Ba2Pb3O8 in C2/m; HSE06 hybrid DFT; calculated bandgap energy: 2.46 eV
Na2NpSe6Y2 in C2/m, No. 12; HSE06 hybrid DFT; calculated bandgap energy: 2.46 eV
Cl6ErNa3 in P21/c, No. 14; HSE06 hybrid DFT (remark: 4f levels left out); calculated bandgap energy: 6.81 eV
KLiNa2O6Rh2 in C2/m, No. 12; HSE06 hybrid DFT; calculated bandgap energy: 1.53 eV
HfPd9Te2 in P4/mmm, No. 123; HSE06 hybrid DFT; calculated bandgap energy: 0.00 eV
Mn2TeS6 in C2/m; r2SCAN+rVV10; calculated bandgap energy: 0.22 eV
AgLa5Mg4 in P4/mmm, No. 123; r2SCAN meta-GGA; calculated bandgap energy: 0.00 eV
RbAgTmCl5 in C2/c; HSE06 hybrid DFT (remark: 4f levels left out); calculated bandgap energy: 4.93 eV
Mo2Ta2W3 in C2/m, No. 12; r2SCAN meta-GGA; calculated bandgap energy: 0.00 eV
NH4V(HPO3)2 in Cmc21; HSE06 hybrid DFT; calculated bandgap energy: 3.29 eV
Li2Rh2GeO6 in C2/m; HSE06 hybrid DFT; calculated bandgap energy: 3.72 eV
Ba2NiSb2 in Ibam; HSE06 hybrid DFT; calculated bandgap energy: 0.00 eV
AlGaMgSc in Pmmm, No. 47; r2SCAN meta-GGA; calculated bandgap energy: 0.00 eV
AuN3Y4 in P63/mmc, No. 194; HSE06 hybrid DFT; calculated bandgap energy: 0.00 eV
Se2Ta3Te4 in P3m1, No. 156; HSE06 hybrid DFT; calculated bandgap energy: 0.00 eV
Br5Cs3Zn in I4/mcm, No. 140; HSE06 hybrid DFT; calculated bandgap energy: 5.06 eV
F7Tl4V in C2/m, No. 12; HSE06 hybrid DFT; calculated bandgap energy: 3.52 eV
RbS4SrV in P21/m, No. 11; HSE06 hybrid DFT; calculated bandgap energy: 2.42 eV
BaBiO6Ta in P-31c, No. 163; r2SCAN meta-GGA; calculated bandgap energy: 2.05 eV
Ra3Am2O7 in I4/mmm; HSE06 hybrid DFT; calculated bandgap energy: 0.72 eV
Hf2ZrNi2Pd2As4 in Pm; r2SCAN meta-GGA; calculated bandgap energy: 0.00 eV
Ba2Rb3Te6U in C2/m, No. 12; HSE06 hybrid DFT; calculated bandgap energy: 1.41 eV
C28H32ClCuN8S4 in I-4, No. 82; HSE06 hybrid DFT; calculated bandgap energy: 3.79 eV
Li14Mn2Se9 in P-3, No. 147; HSE06 hybrid DFT; calculated bandgap energy: 3.54 eV